First-principles data

crystal	system	functional	remark	molybdenum 3d5/2 electron binding energy below the Fermi level after calibration against a single experimental peak [eV]	Mo 3d5/2 chemical shift referenced to the substrate's own Mo 3d5/2 line [eV]
Mo(110), with half a layer of O in threefold hollows (2×1)	surface Mo atom (bonded to 10 Mo, and to O and N of the adsorbate; 1.1 Å below the adsorbate-free surface's top heavy atom; Mo-Mo 2.63 to 3.20 Å, Mo-adsorbate O 2.02 Å, Mo-adsorbate N 2.14 Å) beside intact adsorbed NO, coverage 0.89 per nm²	RPBE ΔSCF on r2SCAN+rVV10 geometries	a bond of the surface opens	228.07	0.17